formula & space group & theory & remark & energy of mixing from MgZr3O and ZnZr3O in the Pm-3m structure [meV/atom] \\
\hline
MgO$_{2}$ZnZr$_{6}$ & Fm$\bar{3}$m, cubic & PBEsol+U & doubtful: the cell and its end members may not have kept one structure & 6.585 \\